| Compound | Symmetry | Method | Distance to the next valence band [eV] |
|---|---|---|---|
| Tl2SrCdCl6 | R-3 | r²SCAN+rVV10 | 0.00 |
| C14H13BrO3 | P-1 | r²SCAN+rVV10 | 0.00 |